| crystal | functional | remark | result |
|---|---|---|---|
| reaction RuCp2* + O* → Ru(cyclo[CCHCHCHCH])(Cp)* + OH* on Ru(0001) | harmonic transition-state theory on RPBE//rev-vdW-DF2 | - | base-10 logarithm of the per-site forward rate constant in s⁻¹ at 200 °C and unit coverages 4.8; base-10 logarithm of the per-site forward rate constant in s⁻¹ at 300 °C and unit coverages 6.1; base-10 logarithm of the per-site forward rate constant in s⁻¹ at 400 °C and unit coverages 7.1; log10 of the reverse rate constant in s⁻¹ at 300 °C, per site at unit coverages -3.3 |
| surface reaction NH₂N_ads → NH₂_ads + N_ads on single-crystal Mo(111) | harmonic transition-state theory on optB88-vdW//rev-vdW-DF2 | the same calculation in rev-vdW-DF2 missed its lab check on barriers | log10 of the rate constant of the forward reaction in s⁻¹ at 200 °C 11.1; log10 of the rate constant of the forward reaction in s⁻¹ at 300 °C 11.5; log10 of the rate constant of the forward reaction in s⁻¹ at 400 °C 11.8 |